Calculated properties

GGA-PBEsol predicts that an isolated [110] wire in vacuum, 0.99 nm in diameter, of cubic nickel (Fm3̄m, no. 225) (18 atoms per unit cell, T = 300 K, transport along the wire axis) (remark: not checked against measurements) has a ballistic conductance of 15.5 G₀, an area-normalized ballistic conductance of 1.57 ×10¹⁵ S/m², a per-area ballistic conductance ratio (G/A)/(G/A)_bulk of 0.826, a conductivity ratio σ/σ_bulk assuming equal, constant relaxation times of 0.776 and a majority-spin fraction of the ballistic conductance of 39 %.
r2SCAN meta-GGA gives an isolated [110] wire in vacuum, 1.18 nm in diameter, of cubic osmium monosilicide (Pm3̄m, no. 221) (wire stoichiometry Os₁₈Si₁₈, 36 atoms in the 1D unit cell, temperature 300 K, axial current flow) (remark: not checked against measurements; magnetic here, unlike the bulk, perhaps spuriously; functionals differ widely on its moments; its moments gain little, and may vanish with more k-points) a ballistic conductance of 7.25 G₀, an area-normalized ballistic conductance of 0.510 ×10¹⁵ S/m², a per-area ballistic conductance ratio (G/A)/(G/A)_bulk of 1.12, a conductivity ratio σ/σ_bulk assuming equal, constant relaxation times of 0.336 and a majority-spin fraction of the ballistic conductance of 43 %.